Within hybrid DFT (HSE06), Ca₅Ge₃O₁₁ [P1̄] is found to have a calculated least direct gap of 5.19 eV and a calculated band gap with spin-orbit coupling of 5.19 eV.

Within DFT (r2SCAN), a dilute Mo solute in Ta3W [Immm] is found to have a heat of solution of Mo of -0.45 eV, a heat of solution of Mo at saturation of 0.03 eV, a change of volume by one atom of Mo of -0.4 Å³ and a binding energy of Mo with a vacancy of 0.01 eV.